Simulation summary

Compound & Symmetry & Case & expt. & Functional & Remark & E_form [eV per atom] \\
\hline
Sr4IrNiO8 & Cmmm & - & - & PBE+U & - & -2.4 \\
trigonal AgAlO₂ & P3m1, trigonal & - & - & MACE-MPA-0 (machine-learned potential) & - & -1.7 \\
rhombohedral ZrSn₃Te₈ & R-3m, rhombohedral & - & - & PET-OMAD-S (machine-learned potential) & - & -0.3 \\
orthorhombic Ta₆ZrC₇ & Immm, orthorhombic & - & - & r2SCAN+rVV10 & - & -0.8 \\
Ba3CaV4O12 & Pmmm & - & - & PBE+U & - & -2.9 \\
tetragonal ZnLa₂O₄ & I4/mmm, tetragonal & - & - & r2SCAN & doubtful: it includes the strain energy of another functional's geometry & -3.1 \\
hexagonal BaS & P6₃/mmc, hexagonal & initially wurtzite & BaS (Fm-3m): formation enthalpy = -460 kJ/mol (298 K) & LDA & - & -2.1 \\
CuPt7 & Fm-3m & - & - & PBEsol & - & -0.1 \\
trigonal Zr₂Mo₃C₃Sn₂ & P3m1, trigonal & - & - & vdW-DF-cx & - & 0.5 \\
cubic Ga₄N & Pm-3m, cubic & - & - & SevenNet-l3i5 (machine-learned potential) & - & 0.3 \\
trigonal ZrSSe & P3m1, trigonal & - & - & LDA & doubtful: it includes the strain energy of another functional's geometry & -1.6 \\
CuZn7C2 & P4/mmm & - & - & LDA & - & 0.6 \\
trigonal Cd₄S₂SeTe & P3m1, trigonal & P3m1 configuration, 30% heteroatomic pairs & - & PBEsol & - & -0.5 \\
rhombohedral Co₃PtSi₄ & R3, rhombohedral & - & - & PBEsol & doubtful: it includes the strain energy of another functional's geometry & -0.6 \\
tetragonal AlMn & P4/mmm, tetragonal & - & AlMn (phase not stated): formation enthalpy = -43.4 kJ/mol & PBEsol & not the ground state & -0.1 \\
rhombohedral InGaNAs & R3m, rhombohedral & - & - & PBEsol & - & 0.2 \\
hexagonal Ca₂AsBr & P-6m2, hexagonal & - & - & PBE & - & -1.4 \\
SnSi2O6 & C222 & - & - & PBE & doubtful: it includes the strain energy of another functional's geometry & -2.2 \\
orthorhombic Na₂VO₃ & Pnma, orthorhombic & - & - & PBE+U & - & -2.3 \\
tetragonal K₃CrF₇ & P4/mbm, tetragonal & ferromagnetic & - & vdW-DF2 & - & -3.1 \\
Mg3Ag2P2S & P4/mmm & - & - & PBEsol & - & -0.5 \\
orthorhombic Ag₂S & P2₁2₁2₁, orthorhombic & - & Ag2S (acanthite, P21/c): formation enthalpy = -32 kJ/mol, or -0.111 eV/atom (298.15 K) & MACE-MPA-0+D3(BJ) (machine-learned potential) & - & -0.1 \\
Nb2O5 & Cmmm & - & Nb2O5 (phase not stated): formation enthalpy = -1940 kJ/mol & PBE & - & -2.7 \\
tetragonal Sr₂AlNbO₆ & P4/mmm, tetragonal & - & - & LDA & doubtful: it includes the strain energy of another functional's geometry & -3.3 \\